Relaxed structures from a DFT study of the etch step (*N)2(*NH)Si(OH) + H2O(g) + NH3(g) → (*N)2Si(OH)2···*NH2 + NH3(g) (H2O adding across the Si-N back bond (to *NH), with NH3 as the proton's relay) on β-Si3N4(0001) with 6.0 NH2 and 6.0 NH per nm²

They can include metastable forms, forms that only their symmetry keeps from distorting, and reference structures, such as a clean host or a free molecule. Many lattices were held, and may come from another functional. Learned potentials proposed many of the starting structures, and made any amorphous part.

A slab (46 H, 68 N, 2 O and 45 Si atoms), relaxed in r2SCAN+rVV10 with the first 60 atoms held:
161
Lattice="13.1581 0 0 -6.5791 11.3953 0 0 0 25" pbc="T T F"
H 10.907 0.976 6
H 6.859 1.361 6
H 1.971 1.461 6
H 4.328 4.775 6
H 0.28 5.159 6
H 8.55 5.26 6
H -2.251 8.573 6
H 6.859 8.958 6
H 1.971 9.058 6
H 4.546 1.866 6.36
H -0.657 2.727 6.36
H 9.269 3.005 6.359
H -2.033 5.664 6.36
H 5.922 6.525 6.36
H 2.689 6.803 6.359
H 4.546 9.463 6.36
H -0.657 10.323 6.36
H -3.89 10.602 6.359
N 8.772 0 7.197
Si 10.487 0.212 7.197
Si 7.731 1.379 7.197
Si 1.52 2.207 7.197
N -0.203 2.392 7.197
N 4.609 2.426 7.197
N 8.752 2.779 7.197
N 2.193 3.798 7.197
Si 3.908 4.011 7.197
Si 1.152 5.177 7.197
Si 8.099 6.006 7.197
N -1.97 6.225 7.197
N 6.376 6.191 7.197
N 2.173 6.577 7.197
N -4.386 7.597 7.197
Si -2.672 7.809 7.197
Si 7.731 8.975 7.197
Si 1.52 9.804 7.197
N -0.203 9.989 7.197
N 4.609 10.023 7.197
N -4.406 10.375 7.197
N 4.386 0 8.649
N 10.985 1.02 8.649
N 1.97 1.372 8.649
N 6.783 1.406 8.649
Si 5.059 1.591 8.649
Si -1.152 2.42 8.649
Si 9.251 3.586 8.649
N -2.193 3.799 8.649
N 4.406 4.818 8.649
N 0.203 5.205 8.649
N 8.549 5.171 8.649
Si -1.52 5.389 8.649
Si 5.427 6.218 8.649
Si 2.672 7.384 8.649
N 4.386 7.597 8.649
N -2.173 8.617 8.649
N 1.97 8.969 8.649
N 6.782 9.003 8.649
Si 5.059 9.188 8.649
Si -1.152 10.017 8.649
Si -3.908 11.183 8.649
Si 10.492 0.19 10.091
Si 7.742 1.374 10.092
N -0.212 2.395 10.085
N 4.625 2.422 10.088
N 8.766 2.779 10.093
N 2.195 3.786 10.128
Si 3.91 4.001 10.097
Si 1.165 5.172 10.096
Si 8.085 6.015 10.096
N -1.952 6.221 10.091
N 6.361 6.192 10.092
N 2.171 6.588 10.093
N -4.384 7.601 10.119
Si -2.666 7.806 10.103
Si 7.74 8.993 10.1
Si 1.496 9.798 10.101
N -0.225 9.988 10.098
N 4.623 10.009 10.097
N -4.405 10.402 10.109
N 2.199 11.384 10.119
Si 1.523 2.186 10.164
N 6.81 1.384 11.539
Si 5.094 1.603 11.546
Si -1.204 2.422 11.475
Si 9.236 3.608 11.541
N 4.384 4.833 11.533
N 8.53 5.177 11.547
Si -1.496 5.399 11.545
Si 5.41 6.211 11.547
N 6.785 8.971 11.544
N 4.38 0.024 11.644
N 10.989 1 11.553
N -2.202 3.814 11.62
N 0.221 5.172 11.556
Si 2.661 7.394 11.554
N -2.177 8.604 11.557
N 1.943 8.967 11.555
Si 5.078 9.176 11.553
Si -1.185 10.019 11.558
Si -3.932 11.224 11.587
N 1.913 1.391 11.664
N 4.377 7.6 11.651
N -0.221 2.438 12.936
N 4.714 2.537 12.917
N 8.752 2.719 12.917
N 6.409 6.188 12.935
N -2.001 6.259 12.927
N 2.168 6.522 12.942
N -0.174 10.016 12.941
N 4.573 10.047 12.944
N -4.441 10.282 12.918
Si 10.449 0.201 13.001
Si 7.717 1.363 13.01
Si 3.918 4.038 12.999
Si 1.181 5.135 13.005
Si 8.103 6 13.008
Si -2.691 7.826 13.032
Si 7.713 8.928 13.01
Si 1.517 9.799 13.011
N 8.766 7.575 13.15
N 2.177 11.39 13.149
N 2.217 3.775 13.178
Si 1.616 2.148 13.345
H -0.42 3.333 13.417
H -0.745 1.785 13.57
H 4.293 1.894 13.595
H -2.346 5.625 13.643
H 2.937 6.465 13.613
H 6.072 6.86 13.626
H 4.126 9.407 13.605
H -0.513 10.687 13.63
H 9.117 3.133 13.765
H -4.147 10.749 13.768
O 2.825 1.166 14.091
N 11.089 0.987 14.418
N 6.769 1.314 14.448
N 0.137 5.032 14.393
N 4.301 4.957 14.42
N 8.62 5.158 14.447
N 6.727 8.837 14.426
N 2.104 8.985 14.417
H -0.496 5.811 14.537
N -2.18 8.494 14.532
H -1.209 8.789 14.538
H 6.094 2.044 14.618
H 5.272 5.158 14.609
H 1.807 8.029 14.561
H 6.048 9.567 14.58
H 7.984 4.449 14.793
H 10.507 1.639 14.927
H -2.743 9.25 14.899
H 2.611 1.217 15.031
O 0.979 2.107 15.015
H 11.608 0.407 15.063
H 0.212 2.653 15.198
H 3.818 4.633 15.249
H 0.65 4.822 15.241
H 8.843 5.801 15.198
H 7.239 1.005 15.287
H 7.224 8.598 15.274
H 2.051 9.524 15.272

A slab (46 H, 68 N, 2 O and 45 Si atoms), relaxed in r2SCAN+rVV10 with the first 60 atoms held:
161
Lattice="13.1581 0 0 -6.5791 11.3953 0 0 0 25" pbc="T T F"
H 10.907 0.976 6
H 6.859 1.361 6
H 1.971 1.461 6
H 4.328 4.775 6
H 0.28 5.159 6
H 8.55 5.26 6
H -2.251 8.573 6
H 6.859 8.958 6
H 1.971 9.058 6
H 4.546 1.866 6.36
H -0.657 2.727 6.36
H 9.269 3.005 6.359
H -2.033 5.664 6.36
H 5.922 6.525 6.36
H 2.689 6.803 6.359
H 4.546 9.463 6.36
H -0.657 10.323 6.36
H -3.89 10.602 6.359
N 8.772 0 7.197
Si 10.487 0.212 7.197
Si 7.731 1.379 7.197
Si 1.52 2.207 7.197
N -0.203 2.392 7.197
N 4.609 2.426 7.197
N 8.752 2.779 7.197
N 2.193 3.798 7.197
Si 3.908 4.011 7.197
Si 1.152 5.177 7.197
Si 8.099 6.006 7.197
N -1.97 6.225 7.197
N 6.376 6.191 7.197
N 2.173 6.577 7.197
N -4.386 7.597 7.197
Si -2.672 7.809 7.197
Si 7.731 8.975 7.197
Si 1.52 9.804 7.197
N -0.203 9.989 7.197
N 4.609 10.023 7.197
N -4.406 10.375 7.197
N 4.386 0 8.649
N 10.985 1.02 8.649
N 1.97 1.372 8.649
N 6.783 1.406 8.649
Si 5.059 1.591 8.649
Si -1.152 2.42 8.649
Si 9.251 3.586 8.649
N -2.193 3.799 8.649
N 4.406 4.818 8.649
N 0.203 5.205 8.649
N 8.549 5.171 8.649
Si -1.52 5.389 8.649
Si 5.427 6.218 8.649
Si 2.672 7.384 8.649
N 4.386 7.597 8.649
N -2.173 8.617 8.649
N 1.97 8.969 8.649
N 6.782 9.003 8.649
Si 5.059 9.188 8.649
Si -1.152 10.017 8.649
Si -3.908 11.183 8.649
Si 10.499 0.191 10.1
Si 7.747 1.373 10.091
N -0.221 2.401 10.082
N 4.625 2.421 10.087
N 8.757 2.785 10.088
N 2.191 3.776 10.141
Si 3.907 4 10.1
Si 1.163 5.168 10.1
Si 8.079 6.015 10.097
N -1.949 6.223 10.092
N 6.356 6.194 10.094
N 2.172 6.583 10.091
N -4.384 7.601 10.132
Si -2.664 7.805 10.101
Si 7.744 8.998 10.103
Si 1.505 9.796 10.103
N -0.218 9.99 10.094
N 4.627 10.008 10.096
N -4.391 10.397 10.103
N 2.205 11.383 10.124
Si 1.506 2.178 10.161
N 6.819 1.387 11.538
Si 5.107 1.614 11.546
Si -1.22 2.435 11.47
Si 9.219 3.613 11.538
N 4.367 4.832 11.542
Si -1.494 5.393 11.545
N 4.391 0.027 11.645
N 11.001 0.995 11.566
N 10.934 3.82 11.603
N 0.222 5.168 11.561
N 8.515 5.181 11.551
Si 5.403 6.205 11.551
Si 2.663 7.384 11.555
N 4.381 7.599 11.644
N -2.165 8.605 11.557
N 1.945 8.96 11.557
N 6.801 9.019 11.559
Si 5.082 9.176 11.552
Si -1.167 10.024 11.554
Si -3.914 11.216 11.579
N 1.865 1.345 11.655
N -0.238 2.519 12.909
N 4.743 2.55 12.909
N 8.749 2.724 12.919
N -2.014 6.242 12.931
N 6.408 6.216 12.933
N 2.177 6.489 12.933
N -0.161 10.02 12.938
N 4.578 10.039 12.934
Si 10.47 0.195 13.029
Si 7.724 1.356 13.01
Si 3.907 4.021 13.013
Si 1.184 5.106 13.02
Si 8.098 6.005 13.015
Si -2.68 7.811 13.009
Si 7.726 8.949 13.024
Si 1.532 9.797 13.017
N -4.356 10.282 12.958
N 2.2 3.72 13.231
N 8.774 7.583 13.184
N 2.192 11.39 13.167
Si 1.595 2.072 13.33
H -0.396 3.426 13.386
H -3.537 10.079 13.54
H -0.758 1.932 13.57
H 4.311 1.896 13.582
H -2.435 5.605 13.608
H 2.937 6.452 13.617
H 6.061 6.88 13.626
H 4.168 9.404 13.621
H -0.49 10.712 13.613
H 9.436 2.826 13.658
O 2.925 1.278 14.128
H 2.707 0.337 14.173
N 6.761 1.284 14.436
N 0.129 5.019 14.381
N 4.302 4.955 14.42
N 8.647 5.157 14.426
N -2.237 8.718 14.412
N 6.72 8.881 14.427
N 2.103 8.966 14.415
N 10.986 0.987 14.468
H -1.258 8.946 14.527
H 6.082 2.008 14.617
H 8.225 4.253 14.594
H 5.281 5.139 14.59
H -0.534 5.759 14.554
H 1.802 8.013 14.566
H 6.067 9.643 14.552
O 0.717 1.67 14.807
H 11.9 0.866 14.892
H 10.3 1.265 15.153
H 0.494 4.593 15.22
H 7.216 0.95 15.274
H 3.838 4.625 15.258
H 8.603 5.724 15.265
H -2.652 8.397 15.277
H 7.235 8.711 15.281
H 2.114 9.503 15.271
H 1.369 1.381 15.451
